## low-density a-InGaZnO4 model with ρ = 4.75 g·cm⁻³, Zn atom (neighbours O at 1.92, 2.00 and 2.08 Å; H at 1.67 Å; nearest metal Ga at 2.95 Å; 1.67 Å from the defect) at interstitial H (charge -1; as H on metal; nearest metals Zn at 1.7 Å, In at 2.1 Å, Zn at 2.9 Å, In at 2.9 Å and Ga at 3.3 Å)
r2SCAN meta-GGA results
remark: not checked against measurements; a learned potential made the glass; usually not the lowest form at this charge; without the cell's charged background, about 0.2 eV higher per unit of positive charge; with the core hole its sign may differ
initial-state Zn 1s core-level binding energy shift relative to the Zn average in the defect-free film: 0.07 eV
defect-induced initial-state shift in the Zn 1s binding energy of the same atom: -0.28 eV

## bare Mo(110), C atom (bonded to O and 2 C, and to 2 Mo of the surface) of intact adsorbed acetylacetone (enol), coverage 0.89 per nm²
r²SCAN ΔSCF on r²SCAN+rVV10 geometries results
remark: its lab check passed, but had no case like this
C 1s BE (vs. EF, one-point calibration to experiment): 286.13 eV

## SnS2 bilayer with antiparallel layers shifting laterally from AbC AcB to AbC BaC stacking order, -4% equibiaxial strain, bottom-up stacking notation, uppercase anions
rev-vdW-DF2 results
remark: not checked against measurements
strained lattice constant a (fixed at the isolated layer's value at this strain): 3.529 angstrom
change in the electrostatic potential offset (upper vacuum plateau minus lower): -10.7 mV
reversible 2D polarisation P⊥ (half the absolute change in perpendicular dipole moment per unit area): 0.047 pC/m
monolayer (1L) 2D stiffness C11: 97.1 N/m
monolayer (1L) 2D stiffness C12: 28.1 N/m

## amorphous HfO2 with 6.7×10¹⁴ OH/cm², reaction O-H* + MoF6 → O-MoF5* + HF (with that O pulled off the surface), 1.19 nm² supercell, gas pressure 10 Pa
transition-state theory on HSE06-D3(BJ)//r²SCAN+rVV10 results
remark: r2SCAN+rVV10 missed its lab check on sticking probabilities; a higher saddle may lie on the way; a lower path may exist; includes a rearrangement of the surface; one patch of a glass that a learned potential made; other bonds change too; with estimated vibrations
log10 of the site-normalised net rate (s⁻¹) at 150 °C, parallel reactions not considered: 2.8
log10 of the site-normalised net rate (s⁻¹) at 250 °C, parallel reactions not considered: 4.1
log10 of the site-normalised net rate (s⁻¹) at 350 °C, parallel reactions not considered: 4.2
log10 of the site-normalised net rate (s⁻¹) at 450 °C, parallel reactions not considered: 4.1

## hexagonal TaN (P-6m2), silicon diffusing interstitially
r2SCAN meta-GGA results
remark: not checked against measurements
migration barrier within the (001) plane: 2.90 eV
upper bound on the barrier to 3D long-range migration, Em: 4.48 eV
transition-state solution energy of Si, highest saddle, vs. elemental bulk Si: 11.84 eV
energy of the true interstitial relative to the lowest-energy configuration, in which it occupies a host site: 1.50 eV
migration barrier for purely interstitial diffusion, without occupying a host lattice site: 1.40 eV

## Ga2O3 (amorphous), O atom (bonded to 4 Ga at 1.83 to 2.13 Å), quenched structure 2, no defects
r²SCAN with semicore states results
remark: such values missed their lab check; a learned potential made the glass
¹⁷O quadrupolar coupling constant C_Q: -3.25 MHz

## H at an interstitial site in amorphous Ga-Zn oxide (Ga:Zn = 5:1 at. ratio), Δμ = 0 relative to ½H2, EF = CBM, sample 8 with 174 atoms
DD-PBE0 results
remark: a learned potential made the glass; not checked against measurements
lowest defect formation energy over all sites, charge state +1: 0.35 eV
ΔEf(q = -1) at the lowest-energy site, with q = -1 limited to the hydride: -0.24 eV
formation energy at the energetically preferred site for a hydroxyl beside a pair of trapped electrons, net charge -1: -0.34 eV

## rutile-structured TiO2 with 2 calcium substituted for titanium and 2 missing oxygen atoms per 8 formula units, lowest arrangement found, stress-free, space group Ima2
r²SCAN+rVV10 results
remark: not checked against measurements; the rutile cell is probably only metastable; the rutile cell is partly reconstructed
computed bandgap energy: 2.97 eV

## Cu(111) with 4.6×10¹⁴ Br/cm² on its terrace, etch step *CuBr + *Br → CuBr2(g) (the Cu is an adatom, and takes Br from the terrace), surface unit cell of 0.88 nm²
transition-state theory on RPBE//r²SCAN+rVV10 results
remark: not checked against measurements; the products lie above the transition state; the saddle may be that of another motion
log10 of the rate coefficient for barrier crossing in s⁻¹ at 25 °C: 11.2
log10 of the rate coefficient for barrier crossing in s⁻¹ at 250 °C: 11.8
log10 of the rate coefficient for barrier crossing in s⁻¹ at 600 °C: 12.1

## α-quartz SiO2, aluminum incorporated on the silicon sublattice (Al(Si)), global-minimum configuration found for each charge state
r2SCAN meta-GGA results
remark: not checked against measurements
min eig(Pij), elastic dipole tensor, q = -1, EF − E_VBM = 0 (positive for expansion): 0.9 eV
intermediate principal value of the elastic dipole tensor (positive = expansive) for charge state -1, Fermi level at the VBM: 1.4 eV
largest principal value of the elastic dipole tensor in charge state -1 with the Fermi level at the VBM (positive for lattice expansion): 4.0 eV

## RuCp2 adsorbed on fluorinated wurtzite ZnO(10-10), with 11.9 F per nm², coverage 0.75 per nm², intact
r²SCAN+rVV10 results
remark: the surface is metastable, as it has a lower form; a bond of the surface opens
shortest adsorbate–surface Ru–Zn distance: 2.60 angstrom
maximum adsorption-induced Ru–C bond length change: 0.052 angstrom
maximum change in C–C bond length upon adsorption: 0.011 angstrom

## gas-phase reaction Zn(tBu)Cl → ZnCl + tBu
a collision-limit estimate on CCSD(T)//PBE0-D3(BJ) results
remark: not checked against measurements
upper limit of log10 k∞ (k∞ in s⁻¹) at 200 °C: -11.6
upper limit of log10 k∞ (k∞ in s⁻¹) at 300 °C: -6.2
upper limit of log10 k∞ (k∞ in s⁻¹) at 400 °C: -2.4

## amorphous In-Ga oxide (In:Ga = 2:1), O atom (neighbours In at 2.11 Å (which has 5 O), In at 2.17 Å (4 O), In at 2.18 Å (6 O), In at 2.29 Å (6 O); 3.33 Å from the defect) at an O vacancy (charge +1; the missing O was bonded to 2 In and 1 Ga; nearest metals In at 1.8 Å, In at 2.1 Å, Ga at 2.6 Å, Ga at 3.2 Å and Ga at 3.4 Å)
LAK on r²SCAN geometries results
remark: not checked against measurements; a learned potential made the glass; this form is never the stable one in HSE06
¹⁷O isotropic hfcc: -34.1 MHz
smallest-magnitude principal component of the oxygen-17 hyperfine interaction: -26.3 MHz
¹⁷O hyperfine principal value (intermediate in magnitude): -26.5 MHz
¹⁷O HFC tensor principal value of greatest magnitude: -49.5 MHz

## clean W(110) vs. a-Si3N4 bearing 4.3 NH2/nm² and 4.3 NH/nm², initial uptake of MoO2Cl2 after the inhibitor dichlorodimethylsilane (100 Pa; a layer with a one-molecule gap in each cell wherever it stays), gas-phase precursor at a pressure of 10 Pa
transition-state theory on rev-vdW-DF2//r²SCAN+rVV10 (no better than guessing on published processes) results
remark: this method missed its lab check on sticking probabilities; first steps on ideal surfaces, not a film's selectivity; one patch of a glass that a learned potential made; the slab has a lower form; this approach missed its lab check on selectivity; uptake on Si3N4 is rough; uptake on W(110) may be too high
log10 of the uptake rate ratio of W(110) to Si3N4 at 250 °C: 4.4
log10 of the uptake rate ratio of W(110) to Si3N4 at 400 °C: 3.9
log10 of the uptake rate ratio of W(110) to Si3N4 at 550 °C: 3.7

## CCCC/Ru(10-11)
rev-vdW-DF2 results
q_ads (Bader): -1.21 e
work function change upon adsorption at one adsorbate per 0.93 nm²: 0.06 eV
maximum harmonic vibrational wavenumber of the adsorbate: 1579 1/cm

## CaTiO3 (perovskite, 8 f.u.) with La-for-Ca substitution (×2) and Ca vacancy (×1), lowest arrangement found, stress-free, space group Pmm2, pseudocubic axes a ≤ b ≤ c
DFT (PBEsol) results
remark: not checked against measurements; the perovskite cell's tilts and polarity may come from its cation order
average M–X–M angle between connected octahedra: 155.5 degrees

## NH3 adsorbed on monolayer WSe2 (freestanding), 0.66 intact molecules per nm²
RPA@PBEsol//r²SCAN+rVV10 results
remark: not checked against measurements
E_ads (negative for stable adsorption): -0.10 eV

## the Σ51 (117)[1-10] symmetric tilt grain boundary in fcc Rh
RPBE results
remark: the same calculation in r2SCAN missed its lab check
GBE (grain boundary energy): 1.290 J/m^2

## asymmetric 27.8° grain boundary (2 -8 7)/(-10 4 1) (Σ13) in L12 Al3Li
PBEsol + Landauer transport results
remark: the same calculation in r2SCAN missed its lab check on pure metals' clean boundaries
AR: 0.691 fΩ m²
mean electron reflection probability: 39.5 %
area-normalized Landauer conductance: 0.5720 ×10¹⁵ S/m²

## non-polar orthorhombic (Pbcn) HfO2 with Y on 6.25% of the cation sites, compensating vacancies on 1.56% of the O sites and uncompensated vacancies on 1.56% of the O sites, stress-free, one quasi-random Hf30Y2O62 cell
HSE06 on r²SCAN+rVV10 geometries results
remark: not checked against measurements; an electronic state is unsure
HOMO offset relative to the polar orthorhombic Pca2_1 phase, with levels aligned at the anions: -0.25 eV
conduction band minimum relative to that of the polar Pca21 phase (aligned at the anions): -0.42 eV

## an O vacancy with added H near the interface of amorphous Al2O3 on amorphous InGaZnO4, 6.6 Å into the amorphous InGaZnO4 from interface 2
r2SCAN meta-GGA results
remark: one site in one model; shallow levels aren't counted; the passivant doesn't stay bonded at the defect; includes a wider rearrangement of the stack
lowest-formation-energy charge state across the whole amorphous InGaZnO4 band gap: 3 e

## the gas-phase dissociative electron attachment e⁻ + GeH3F → GeH2F + H⁻
CCSD(T)//ωB97X-D3(BJ) results
remark: not checked against measurements
Eth (thermochemical, 0 K): 2.91 eV

## a-SiN:H with 20 at.% H (Si44N62H26 model), reaction Si-H + CH3OH → Si-OCH3 + H2 of one molecule with one Si-H bond, one representative scissile bond of 1.48 Å, first coordination shells: 1 H and 3 N around the attacked Si, 1 Si around the leaving H
r²SCAN+rVV10 results
remark: not checked against measurements; the glass is a bond-switching model
pre-reactive complex energy relative to the separated reactants (free molecule and empty glass): 0.00 eV

## sinoite (Si2N2O), oxygen divacancy (V(O)–V(O)), charge -1, spin 1/2, about Cs symmetry, nucleus: N with 3 Si at 1.72 to 1.76 Å, 1.76 Å from the atom with the most spin, mean of 2 alike
DD-PBE0 on HSE06 geometries results
¹⁴N isotropic hyperfine coupling constant: 13.9 MHz
¹⁴N anisotropic hyperfine constant b (A∥ = a + 2b): 0.84 MHz
¹⁴N nuclear quadrupole coupling constant: -2.20 MHz
Voronoi spin population of the atom: 0.028 electrons

## amorphous In-Ga-Zn oxide (In:Ga:Zn = 5:1:3), Zn atom (bonded to 4 O; 2.63 Å from the defect) at an O vacancy holding two H (charge 0; as two H on metals; the missing O was bonded to 3 In and 1 Zn; nearest metals In at 1.9 Å, In at 2.5 Å, In at 2.5 Å, Zn at 2.6 Å and In at 3.6 Å)
r2SCAN meta-GGA results
remark: not checked against measurements; a learned potential made the glass; with the core hole its sign may differ
initial-state Zn 1s core-level binding energy shift relative to the Zn average in the defect-free film: -0.01 eV
defect-induced initial-state shift in the Zn 1s binding energy of the same atom: 0.06 eV

## rutile-type TiO2 with 2 Sb on the Ti sublattice and 2 N on the O sublattice per 8-formula-unit cell, lowest-energy ordering found, stress-free Imm2 structure
r²SCAN+rVV10 results
remark: not checked against measurements
effective CN of Sb atoms: 6
maximum Sb displacement from the ideal position: 0.01 angstrom
maximum O displacement from the ideal position: 0.07 angstrom
maximum N displacement from the ideal position: 0.03 angstrom

## decomposition of adsorbed CH2N(CH2)NH2 to adsorbed CH2NCH2 and adsorbed NH2 on the Ir(111) surface
optB88-vdW//rev-vdW-DF2 results
remark: not checked against measurements
energy of reaction with all species adsorbed separately: -0.57 eV

## the gas-phase ligand exchange Al(CH3)2Cl + BH3 → AlH(CH3)2 + BH2Cl
CCSD(T)//ωB97X-D3(BJ) results
remark: not checked against measurements
molar reaction enthalpy ΔrH at T = 298 K: 75.2 kJ/mol

## cubic Al2Pt (Fm-3m), 1/2[110](001) slip, interplanar spacing 1.48 Å at the slip plane
RPBE on r²SCAN geometries results
remark: not checked against measurements
unstable stacking energy, atoms relaxed only perpendicular to the fault plane: 1796 mJ/m²

## the reaction W(CO)4* → W(CO)3* + CO* on W(110)
harmonic transition-state theory on r²SCAN+rVV10//rev-vdW-DF2 results
remark: the same calculation in rev-vdW-DF2 missed its lab check on barriers; the barrier may be far too high, as the path may not begin at the reactant's lowest pose
200 °C forward rate constant, log10(k/s⁻¹): 5.9
300 °C forward rate constant, log10(k/s⁻¹): 7.1
400 °C forward rate constant, log10(k/s⁻¹): 7.9
log10(k_rev/s⁻¹) at 300 °C, per site at unit coverages: 6.3

## V_O+H complex in a-GaZnO with Ga:Zn = 2:1, charge: 0, H–Ga bonds: 1.69 Å and 1.74 Å, nearest O to H: 2.60 Å
r2SCAN meta-GGA results
remark: a learned potential made the glass
QTAIM charge of H: -0.47 e

## dissociation of an isolated CrI3 molecule into CrI2 and I⁻ upon capture of a free electron
CCSD(T)//ωB97X-D3(BJ) results
remark: not checked against measurements; some of this molecule's thresholds have a large triples correction
Eth (thermochemical, 0 K): -1.38 eV